Compound; Symmetry; Case; Functional; Remark; Result
CuMg4Y; Cmmm; at the r2SCAN equilibrium geometry, lattice constants ordered c < a < b; r²SCAN; -; "Sharvin conductance per unit area through the (001) plane 0.463 ×10¹⁵ S/m²; Sharvin conductance per unit area through the (100) plane 0.303 ×10¹⁵ S/m²; Sharvin conductance per unit area through the (010) plane 0.273 ×10¹⁵ S/m²; Sharvin conductance per unit area through the (110) plane 0.298 ×10¹⁵ S/m²; Sharvin conductance per unit area through the (101) plane 0.469 ×10¹⁵ S/m²; Sharvin conductance per unit area through the (011) plane 0.463 ×10¹⁵ S/m²"
NbRh3; Pm-3m; -; LAK; not checked against measurements; "Sharvin conductance per unit area through the (001) plane 0.805 ×10¹⁵ S/m²; Sharvin conductance per unit area through the (110) plane 0.772 ×10¹⁵ S/m²; Sharvin conductance per unit area through the (111) plane 0.781 ×10¹⁵ S/m²; ⟨G/A⟩ in the ballistic limit, averaged over all plane normals 0.786 ×10¹⁵ S/m²"
LuRu; Pm-3m; -; HSE; not checked against measurements; "Sharvin conductance per unit area through the (001) plane 0.887 ×10¹⁵ S/m²; Sharvin conductance per unit area through the (110) plane 0.997 ×10¹⁵ S/m²; Sharvin conductance per unit area through the (111) plane 1.02 ×10¹⁵ S/m²; ⟨G/A⟩ in the ballistic limit, averaged over all plane normals 0.975 ×10¹⁵ S/m²"
B2Ta3; P4/mbm; -; TASK; not checked against measurements; "Sharvin conductance per unit area through the (001) plane 0.605 ×10¹⁵ S/m²; Sharvin conductance per unit area through the (100) plane 0.444 ×10¹⁵ S/m²; Sharvin conductance per unit area through the (110) plane 0.434 ×10¹⁵ S/m²; Sharvin conductance per unit area through the (101) plane 0.555 ×10¹⁵ S/m²; Sharvin conductance per unit area through the (111) plane 0.526 ×10¹⁵ S/m²; ⟨G/A⟩ in the ballistic limit, averaged over all plane normals 0.485 ×10¹⁵ S/m²"
Lu3Os; Pnma; at the r2SCAN equilibrium geometry, lattice constants ordered c < a < b; GGA-PBEsol; -; Sharvin conductance per unit area through the (111) plane 0.229 ×10¹⁵ S/m²
Hg2Rh; P4/mmm; after r2SCAN structural relaxation; r²SCAN with spin–orbit coupling; -; "Sharvin conductance per unit area through the (001) plane 0.493 ×10¹⁵ S/m²; Sharvin conductance per unit area through the (100) plane 0.430 ×10¹⁵ S/m²; Sharvin conductance per unit area through the (110) plane 0.551 ×10¹⁵ S/m²; Sharvin conductance per unit area through the (101) plane 0.449 ×10¹⁵ S/m²; Sharvin conductance per unit area through the (111) plane 0.429 ×10¹⁵ S/m²"
C15 NaPt2; Fd-3m; after r2SCAN structural relaxation; HSE; -; "Sharvin conductance per unit area through the (001) plane 0.573 ×10¹⁵ S/m²; Sharvin conductance per unit area through the (110) plane 0.572 ×10¹⁵ S/m²; Sharvin conductance per unit area through the (111) plane 0.526 ×10¹⁵ S/m²"
HfRh3; Pm-3m; -; GGA-PBEsol; not checked against measurements; "Sharvin conductance per unit area through the (001) plane 1.05 ×10¹⁵ S/m²; Sharvin conductance per unit area through the (110) plane 1.05 ×10¹⁵ S/m²; Sharvin conductance per unit area through the (111) plane 1.07 ×10¹⁵ S/m²; ⟨G/A⟩ in the ballistic limit, averaged over all plane normals 1.06 ×10¹⁵ S/m²"
ZrIr; Cmcm; r2SCAN structure, axes a < c < b; HSE; -; Sharvin conductance per unit area through the (111) plane 0.522 ×10¹⁵ S/m²
covellite CuS; -; after r2SCAN structural relaxation; HSE; -; "Sharvin conductance per unit area through the (0001) plane 0.145 ×10¹⁵ S/m²; Sharvin conductance per unit area through the (10-10) plane 0.417 ×10¹⁵ S/m²; Sharvin conductance per unit area through the (11-20) plane 0.423 ×10¹⁵ S/m²; Sharvin conductance per unit area through the (10-11) plane 0.410 ×10¹⁵ S/m²"
B13C2; R-3m; r2SCAN structure; LAK; -; "Sharvin conductance per unit area through the (0001) plane 0.508 ×10¹⁵ S/m²; Sharvin conductance per unit area through the (10-10) plane 0.357 ×10¹⁵ S/m²; Sharvin conductance per unit area through the (11-20) plane 0.353 ×10¹⁵ S/m²; Sharvin conductance per unit area through the (10-11) plane 0.373 ×10¹⁵ S/m²"
CTi2Tl MAX phase; -; after r2SCAN structural relaxation; GGA-PBEsol; -; "Sharvin conductance per unit area through the (0001) plane 0.165 ×10¹⁵ S/m²; Sharvin conductance per unit area through the (10-10) plane 0.444 ×10¹⁵ S/m²; Sharvin conductance per unit area through the (11-20) plane 0.427 ×10¹⁵ S/m²; Sharvin conductance per unit area through the (10-11) plane 0.438 ×10¹⁵ S/m²"
La2Te5; Cmcm; r2SCAN-optimized geometry with lattice parameters a < c < b; r²SCAN; without dispersion, so weakly bound layers or chains may lie too far apart; Sharvin conductance per unit area through the (111) plane 0.343 ×10¹⁵ S/m²
LaPd2Ge2; I4/mmm; r2SCAN structure; r²SCAN; -; "Sharvin conductance per unit area through the (001) plane 0.727 ×10¹⁵ S/m²; Sharvin conductance per unit area through the (100) plane 0.519 ×10¹⁵ S/m²; Sharvin conductance per unit area through the (110) plane 0.517 ×10¹⁵ S/m²; Sharvin conductance per unit area through the (101) plane 0.578 ×10¹⁵ S/m²; Sharvin conductance per unit area through the (111) plane 0.546 ×10¹⁵ S/m²"
ScNiGa2; Cmcm; r2SCAN structure, axes a < c < b; r²SCAN with spin–orbit coupling; -; Sharvin conductance per unit area through the (111) plane 0.537 ×10¹⁵ S/m²
C49 HfSi2; Cmcm; -; HSE; not checked against measurements; "Sharvin conductance per unit area through the (111) plane 0.376 ×10¹⁵ S/m²; ⟨G/A⟩ in the ballistic limit, averaged over all plane normals 0.336 ×10¹⁵ S/m²"
ε-NTa; P-62m; after r2SCAN structural relaxation; HSE; -; "Sharvin conductance per unit area through the (0001) plane 0.162 ×10¹⁵ S/m²; Sharvin conductance per unit area through the (10-10) plane 0.187 ×10¹⁵ S/m²; Sharvin conductance per unit area through the (11-20) plane 0.195 ×10¹⁵ S/m²; Sharvin conductance per unit area through the (10-11) plane 0.188 ×10¹⁵ S/m²"
AgBiCa; P63/mmc; after r2SCAN structural relaxation; LAK; "without dispersion, so weakly bound layers or chains may lie too far apart; its Fermi surface is small, so slight doping could change this greatly"; "Sharvin conductance per unit area through the (0001) plane 0.00805 ×10¹⁵ S/m²; Sharvin conductance per unit area through the (10-10) plane 0.0154 ×10¹⁵ S/m²; Sharvin conductance per unit area through the (11-20) plane 0.0157 ×10¹⁵ S/m²; Sharvin conductance per unit area through the (10-11) plane 0.0142 ×10¹⁵ S/m²"
B20 RhSi; P213; -; r²SCAN with spin–orbit coupling; not checked against measurements; "Sharvin conductance per unit area through the (001) plane 0.0930 ×10¹⁵ S/m²; Sharvin conductance per unit area through the (110) plane 0.0961 ×10¹⁵ S/m²; Sharvin conductance per unit area through the (111) plane 0.0978 ×10¹⁵ S/m²; ⟨G/A⟩ in the ballistic limit, averaged over all plane normals 0.0960 ×10¹⁵ S/m²"
RhSiTa; Pnma; at the r2SCAN equilibrium geometry, lattice constants ordered b < a < c; GGA-PBEsol; -; "Sharvin conductance per unit area through the (001) plane 0.142 ×10¹⁵ S/m²; Sharvin conductance per unit area through the (100) plane 0.139 ×10¹⁵ S/m²; Sharvin conductance per unit area through the (010) plane 0.175 ×10¹⁵ S/m²; Sharvin conductance per unit area through the (110) plane 0.164 ×10¹⁵ S/m²; Sharvin conductance per unit area through the (101) plane 0.138 ×10¹⁵ S/m²; Sharvin conductance per unit area through the (011) plane 0.170 ×10¹⁵ S/m²"
AuBaSn3; I4mm; after r2SCAN structural relaxation; HSE; -; "Sharvin conductance per unit area through the (001) plane 0.118 ×10¹⁵ S/m²; Sharvin conductance per unit area through the (100) plane 0.350 ×10¹⁵ S/m²; Sharvin conductance per unit area through the (110) plane 0.344 ×10¹⁵ S/m²; Sharvin conductance per unit area through the (101) plane 0.323 ×10¹⁵ S/m²; Sharvin conductance per unit area through the (111) plane 0.331 ×10¹⁵ S/m²"
Ge4LaRh6; P-6m2; after r2SCAN structural relaxation; GGA-PBEsol; -; "Sharvin conductance per unit area through the (0001) plane 0.406 ×10¹⁵ S/m²; Sharvin conductance per unit area through the (10-10) plane 0.310 ×10¹⁵ S/m²; Sharvin conductance per unit area through the (11-20) plane 0.313 ×10¹⁵ S/m²; Sharvin conductance per unit area through the (10-11) plane 0.370 ×10¹⁵ S/m²"
B6Ca3Rh8; Fmmm; r2SCAN-relaxed structure, a < b < c; r²SCAN; -; "Sharvin conductance per unit area through the (001) plane 0.345 ×10¹⁵ S/m²; Sharvin conductance per unit area through the (100) plane 0.361 ×10¹⁵ S/m²; Sharvin conductance per unit area through the (010) plane 0.301 ×10¹⁵ S/m²; Sharvin conductance per unit area through the (110) plane 0.348 ×10¹⁵ S/m²; Sharvin conductance per unit area through the (101) plane 0.369 ×10¹⁵ S/m²; Sharvin conductance per unit area through the (011) plane 0.338 ×10¹⁵ S/m²"
BaCd2; Imma; r2SCAN-relaxed structure, a < b < c; LAK; -; "Sharvin conductance per unit area through the (001) plane 0.241 ×10¹⁵ S/m²; Sharvin conductance per unit area through the (100) plane 0.280 ×10¹⁵ S/m²; Sharvin conductance per unit area through the (010) plane 0.236 ×10¹⁵ S/m²; Sharvin conductance per unit area through the (110) plane 0.276 ×10¹⁵ S/m²; Sharvin conductance per unit area through the (101) plane 0.269 ×10¹⁵ S/m²; Sharvin conductance per unit area through the (011) plane 0.250 ×10¹⁵ S/m²"